Computed values

## MgCoRuZr (F-43m)
HISS results
calculated band-gap energy: 0.00 eV

## Fe6B3N2 (R-3m), at a pressure of 6 GPa
OFR2 results
remark: doubtful
net magnetic moment μ: 0.40 μ_B/atom

## TiRuNi3Al3 (Amm2), +1.6% uniaxial strain along [100]
HSE06 results
calculated band-gap energy: 0.00 eV

## MnRb2F4 (Fmmm)
mBJ results
maximum spin magnetic moment on a single atom: 4.613 Bohr magnetons